Simulation summary

With r2SCAN+rVV10, we obtain for the band of the Si-H stretch of SiH bonded to Ge and two Si (one mode per cell) beside the reacting site before the step SiH4(g) → SiH3* + H* (at two bonded surface atoms (bare Ge and bare Ge)) on otherwise H-passivated (110) surface of Si (A_cell = 1.3 nm²) a mean internuclear distance r of the bonds taking part in the stretch of 1.497 Å and a Cartesian interatomic force constant along the bond of 15.6 eV/Å².
With PBEsol, we obtain for the band of the antisymmetric Si-C stretch of CH3 bonded to Si (mixed with the motion of the slab's own bonds; rock of CH3 bonded to Si; 2 modes per cell) at the reacting site before the step O-SiMe3* + AlMe3 → O-AlMe2* + SiMe4 (earlier: SiMe3(NMe2) binds at O-H and loses NMe2 as HNMe2) on (101) surface of α-cristobalite SiO2 with 4.9 Q³ silanols/nm² (A_cell = 1.6 nm²) a mean internuclear distance r of the bonds taking part in the stretch of 1.864 Å.